First-principles data

formula & case & functional & remark & average ICOHP of the Br-Hf bonds for added Br coordinated to 1 Hf [eV] & mean BO(Br–Hf) by ICOBI, added Br bonded to 1 Hf \\
\hline
initially uncovered monoclinic-phase HfO2 (-111) facet following adsorption of 0.8 HBr per square nanometre & 1.31 nm² surface cell & r²SCAN+rVV10 & from a provisional projection & -3.39 & 0.58 \\